First-principles data

Ru(0001) with one hcp-bound O atom per four top-layer Ru atoms (2×2 periodicity), surface Ru atom (bonded to 9 Ru, and to N of the adsorbate; 1.2 Å below the adsorbate-free surface's top heavy atom) beside intact adsorbed benzotriazole, coverage 0.99 per nm²; r2SCAN+rVV10; shortest bond length Ru-Ru 2.56 Å; longest bond length Ru-Ru 2.75 Å; bond length Ru-N (to the adsorbate) 2.05 Å
baddeleyite-type HfO2, tantalum incorporated on the hafnium sublattice (TaHf), charge 0, spin 1/2, about C1 symmetry, nucleus: O with 1 Ta at 2.15 Å and 3 Hf at 2.15 to 2.24 Å, 2.15 Å from the atom with the most spin; r2SCAN on HSE06 geometries (remark: the sign means little, as η is near 1); quadrupole coupling eQVzz/h of ¹⁷O 1.10 MHz
the reaction SiH2N(CH3)2* → SiHN(CH3)2* + H* on Si-terminated PtSi(011) (axes b < a < c); r2SCAN+rVV10//rev-vdW-DF2 (remark: not checked against measurements); reaction energy (each species adsorbed separately) -0.54 eV
CH3OH on the (211) surface of rhodium; detailed balance with unit sticking on r2SCAN+rVV10//rev-vdW-DF2 (remark: the same calculation in rev-vdW-DF2 missed its lab check on binding energies; the slab's lower magnetic state isn't used); log10 of the desorption rate constant in s⁻¹ (200 °C) 6.0; log10 of the desorption rate constant in s⁻¹ (300 °C) 7.7; log10 of the desorption rate constant in s⁻¹ (400 °C) 8.8
+2 charge state of the peroxide created when holes self-trap in amorphous 2:1:2 In-Ga-Zn oxide, mean over sites at the top of the valence band, Fermi level at the conduction band minimum, against the perfect film; DD-PBE0 (remark: a learned potential made the glass; not checked against measurements, and a related check on crystals missed); formation energy (charge +2) 3.76 eV
amorphous In-Ga mixed oxide with a molar In-to-Ga ratio of 3:1, O atom (bonded to 2 In and 1 Ga; 2.89 Å from the defect) at interstitial H (charge +1; as a hydroxyl; nearest metals In at 2.7 Å, In at 2.8 Å, In at 2.8 Å, Ga at 3.0 Å and In at 3.2 Å); DFT-r2SCAN (remark: not checked against measurements; a learned potential made the glass; includes a lasting rearrangement of the glass; without the cell's charged background, about 0.2 eV higher per unit of positive charge; with the core hole its sign may differ); initial-state O 1s binding-energy shift (relative to its element's mean in the defect-free film) -0.09 eV; initial-state O 1s binding-energy shift (relative to the same atom without the defect) 0.08 eV
the gas-phase dissociative ionization e⁻ + IrCp(NCMe) → IrCp + MeCN⁺ + 2 e⁻, NCMe: acetonitrile; r2SCAN-D4//ωB97X-D3(BJ) (remark: not checked against measurements); thermochemical threshold energy at 0 K 13.68 eV
polar orthorhombic (Pca21) ZrO2 with Y on 6.25% of the cation sites and compensating vacancies on 1.56% of the O sites, (111) film at -2% biaxial strain, one quasi-random Zr30Y2O63 cell, uniform polarization reversal with oxygen crossing the cation planes, through Pbcm; r2SCAN+rVV10; volume per cation site (at the transition state) 32.90 Å³; theoretical band gap (at the transition state) 3.56 eV